Calculated properties

HSE06 run on YInN2 in Pna21 finished: calculated min. direct gap = 2.78 eV, ρ = 5.80 g/cc, ΔE vs. competing phases = 152 meV per atom
HSE06 run on LaAsP in P21/c finished: calculated min. direct gap = 1.25 eV